DFT results

Q: What does HISS give for interstitial oxygen near the interfaces of SiO$_2$ on the polar basal faces of 4H-SiC (2.2 Å into the 4H-SiC from interface 2, the C face, (000-1), of 4H-SiC against SiO2, bonded to 3 Si at charge +2, bonded to 1 C + 2 Si at charge -2) (remark: one site in one model; shallow levels aren't counted; includes a wider rearrangement of the stack; involves a charge that breaks a bond of the interface's own; the defect moves or rebonds away from this site; its depth differs with its charge)?
A: The equilibrium defect charge at E$_F$ − E$_V$ = 0, referenced to the 4H-SiC valence band is 2 e and the equilibrium charge state at E$_F$ = E$_C$ in 4H-SiC is -2 e.